DFT results

r2SCAN meta-GGA run on 2H-BaMnO3 (space group P63/mmc, hexagonal) finished: bulk modulus = 94 GPa
r2SCAN meta-GGA run on Y2Bi12PtRuO24 (space group R-3, rhombohedral) finished: bulk modulus = 66 GPa
r2SCAN meta-GGA run on Pt8PTe7 (space group P-4m2) finished: bulk modulus = 94 GPa
r²SCAN+rVV10 run on KNaNb2Te4 (space group P-3m1, trigonal) finished: bulk modulus = 51 GPa
r²SCAN+rVV10 run on Ga2SnGeTe2 (space group R3m, rhombohedral) finished: bulk modulus = 31 GPa
r2SCAN meta-GGA run on NiZr7Te14 (space group P-3) finished: bulk modulus = 34 GPa
r2SCAN meta-GGA run on La2Pd3Ge5 (space group Ibam, orthorhombic) finished: bulk modulus = 106 GPa
r2SCAN meta-GGA run on Ca6CoVN6 (space group R3) finished: bulk modulus = 89 GPa
r2SCAN meta-GGA run on Ag4TiSn3Te8 (space group R-3m, rhombohedral) finished: bulk modulus = 55 GPa
r2SCAN meta-GGA run on Mn2Co2NiRhSn2 (space group P-4m2, tetragonal) finished: bulk modulus = 164 GPa
r²SCAN+rVV10 run on LiNiCuZnSb2 (space group P4/nmm, tetragonal) finished: bulk modulus = 76 GPa
r2SCAN meta-GGA run on LuZn8Co15S32 (space group R-3m, rhombohedral) finished: bulk modulus = 112 GPa
r²SCAN+rVV10 run on PdRuSbTe3 (space group P21, monoclinic) finished: bulk modulus = 101 GPa
r2SCAN meta-GGA run on CeZnZr3N6 (space group Cmc21) finished: bulk modulus = 186 GPa
r²SCAN+rVV10 run on SrMgSbCl (space group R-3m, rhombohedral) finished: bulk modulus = 41 GPa
r2SCAN meta-GGA run on Co2NiSn6 (space group Immm, orthorhombic) finished: bulk modulus = 104 GPa
r2SCAN meta-GGA run on VCoRu3Al3 (space group R-3m) finished: bulk modulus = 231 GPa
r2SCAN meta-GGA run on RbNbO3 (space group Pm-3m) finished: bulk modulus = 191 GPa
r2SCAN meta-GGA run on Ce6NbO12 (space group R-3, rhombohedral) finished: bulk modulus = 146 GPa
r²SCAN+rVV10 run on Ta8Nb8InSe6S (space group Pmm2, orthorhombic) finished: bulk modulus = 104 GPa
r2SCAN meta-GGA run on SrZr3N4 (space group C2/m, monoclinic) finished: bulk modulus = 192 GPa
r2SCAN meta-GGA run on CsNaLiAlO3 (space group Cc, monoclinic) finished: bulk modulus = 52 GPa
r2SCAN meta-GGA run on InGaO3 (space group R3c) finished: bulk modulus = 186 GPa
r2SCAN meta-GGA run on Na3MgAlSnO6 (space group C2, monoclinic) finished: bulk modulus = 122 GPa
r2SCAN meta-GGA run on Sc4VC4Br (space group R-3m, rhombohedral) finished: bulk modulus = 140 GPa
r2SCAN meta-GGA run on Sr3Y8CuF32 (space group P1, triclinic) finished: bulk modulus = 69 GPa
r2SCAN meta-GGA run on MgGa2SiP4 (space group I-4, tetragonal) finished: bulk modulus = 83 GPa
r²SCAN+rVV10 run on Rb2ZnBeFeTe4 (space group I222, orthorhombic) finished: bulk modulus = 24 GPa
r²SCAN+U run on Ni5Al2O8 (space group Immm) finished: bulk modulus = 199 GPa
r2SCAN meta-GGA run on TlVTeO6 (space group P-31c) finished: bulk modulus = 59 GPa
r²SCAN+U run on Cs3Mo2O8 (space group C2/c, monoclinic) finished: bulk modulus = 24 GPa
r²SCAN+rVV10 run on Ca3La2Co6 (space group R-3m, rhombohedral) finished: bulk modulus = 48 GPa